Simulation summary

When the Ge_Pb defect in cubic CPbY3 (Pm-3m) (site fraction 1/8) is calculated with MGGAC, the electronic density of states near the Fermi level (within about 0.4 eV) is 0.426 states/eV per atom.